Calculated properties

| crystal | space group | case | functional | remark | E$_{f}$ [eV] |
|---|---|---|---|---|---|
| NbWMo2S8 | P3m1 | neutral S vacancy (site 5 of 8), 36-atom cell, from the pure elements | rev-vdW-DF2 | doubtful: it includes the strain energy of another functional's geometry | 3.29 |
| monoclinic ordered In$_{0.8}$Ga$_{0.2}$As$_{0.8}$Sb$_{0.2}$ | Cm, monoclinic | neutral As monovacancy (site 3 of 4), 30-atom simulation cell, with respect to the elemental phases | DFT-PBE | doubtful: it includes the strain energy of another functional's geometry | 1.95 |
| ZB InAs | - | neutral As monovacancy, 32-site supercell, μ_As at the As-rich limit | SevenNet-0 (machine-learned potential) | - | 1.43 |
| hexagonal FePd | P6$_{3}$/mmc, hexagonal | neutral Fe monovacancy, 36-site supercell, μ_Fe at the Fe-rich limit | DFT-r2SCAN | doubtful: it includes the strain energy of another functional's geometry | 0.98 |
| orthorhombic Na$_{3}$AgS$_{2}$ | Ibam, orthorhombic | neutral S-on-Ag antisite defect, 24-atom simulation cell, with respect to the elemental phases | PBE+D3(BJ) | doubtful: it includes the strain energy of another functional's geometry | 0.91 |
| A15 Ti3Ir | Pm-3n | neutral Ti vacancy, 32-atom cell, Ti-rich | DFT-PBE | - | 2.19 |
| VFeCoSi | F-43m | neutral Co-on-Fe antisite, 32-atom cell, from the pure elements | PET-OMat-S (machine-learned potential) | - | 0.08 |
| LaNiBN | P4/nmm | neutral B-on-Ni antisite, 32-atom cell, from the pure elements | AM05 | doubtful: it includes the strain energy of another functional's geometry | 1.36 |
| rhombohedral Ba$_{2}$SrP$_{2}$O$_{8}$ | R$\bar{3}$m, rhombohedral | neutral He in an interstitial position, 26-atom simulation cell, with respect to the elemental phases | DFT-PBEsol | - | 1.08 |
| cubic HfTa$_{3}$C$_{4}$ | Pm$\bar{3}$m, cubic | neutral Ta monovacancy, 32-atom simulation cell, with respect to the elemental phases | DFT-PBEsol | doubtful: it includes the strain energy of another functional's geometry | 5.30 |
| rhombohedral ordered Mg$_{0.6}$Zn$_{0.4}$O | R$\bar{3}$m, rhombohedral | neutral Mg monovacancy (site 2 of 2), 40-atom simulation cell, with respect to the elemental phases | DFT-r2SCAN | doubtful: it includes the strain energy of another functional's geometry | 7.87 |
| triclinic ordered Sn$_{0.25}$Ge$_{0.375}$Si$_{0.375}$ | P1, triclinic | neutral Ge-on-Si antisite defect (next to 3 Ge and 1 Sn), 32-atom simulation cell, with respect to the elemental phases | DFT-PBEsol | - | -0.09 |
| rhombohedral YAlO$_{3}$ | R3, rhombohedral | neutral Li in an interstitial position, 40-atom simulation cell, with respect to the elemental phases | DFT-PBE | - | 0.16 |
| trigonal ordered In$_{0.75}$Ga$_{0.25}$Te$_{0.5}$Se$_{0.5}$ | P3m1, trigonal | neutral Ga interstitial, 32-atom simulation cell, with respect to the elemental phases | revPBE+D3 | doubtful: it includes the strain energy of another functional's geometry | 1.34 |
| HfZr3O8 | I-42m | neutral Zr vacancy (site 2 of 2), 24-atom cell, from the pure elements | PET-OMat-S (machine-learned potential) | - | 16.02 |
| tetragonal AgCuGa$_{2}$Se$_{4}$ | I$\bar{4}$, tetragonal | neutral Ag monovacancy, 32-atom simulation cell, with respect to the elemental phases | DFT-PBE | doubtful: it includes the strain energy of another functional's geometry | 0.18 |